DFT results

According to HSE06 hybrid DFT, Co5Si6 (space group Immm) has a heat of formation of -0.30 eV/atom.

At the SevenNet-0 (machine-learned potential) level, monoclinic MnCoLiAu6 (space group Cm) shows a heat of formation of -0.06 eV/atom.

According to MACE-MPA-0 (machine-learned potential), trigonal YLuLa2O6 (space group P-3m1) has a heat of formation of -3.42 eV/atom.

According to DFT (PBEsol), Hf4Pt3Pd (space group Pm) has a heat of formation of -1.01 eV/atom.

According to BEEF-vdW, Fe6Pt5Ni (space group Immm) (remark: doubtful: it includes the strain energy of another functional's geometry) has a heat of formation of -0.17 eV/atom.

According to PET-OMAD-S (machine-learned potential), orthorhombic PbHg3STe3 (space group Pmm2) has a heat of formation of -0.15 eV/atom.

According to rev-vdW-DF2, tetragonal Sr2FeMoO6 (space group P4/mmm) (remark: doubtful: it includes the strain energy of another functional's geometry) has a heat of formation of -2.50 eV/atom.

According to DFT (PBEsol), orthorhombic ZnGa2Po4 (space group Ama2) has a heat of formation of -0.13 eV/atom.